Simulation summary

As₃Cl₃Pb₂Sr₂ [Cm, No. 8]; PBE; mean distance from As to its 6 nearest neighbours: 3.037 Å